Calculated properties

1. low-density amorphous InGaZnO4 (5.53 g/cm³), In atom (neighbours O at 1.97, 2.01, 2.07 and 2.20 Å; nearest metal Ga at 2.75 Å; 3.32 Å from the defect) at an O vacancy (charge +2; the missing O was bonded to 2 In and 1 Zn; nearest metals Zn at 2.8 Å, In at 2.9 Å, Zn at 3.2 Å, In at 3.3 Å and Ga at 3.6 Å): HSE06 on r2SCAN geometries (remark: such values missed their lab check, which had only other elements; a learned potential made the glass) quadrupole coupling C_Q of ¹¹⁵In 426 MHz, field-gradient asymmetry η 0.15